Computed values

## 4H-germanium (space group P63/mmc, hexagonal), started as P63/mmc
GFN1-xTB (tight binding) results
energy relative to the lonsdaleite structure: -3.37 meV/atom

## β-tin silicon (space group I41/amd, tetragonal)
DFT-PBE results
remark: doubtful: it includes the strain energy of another functional's geometry
energy relative to the lonsdaleite structure: 277.6 meV/atom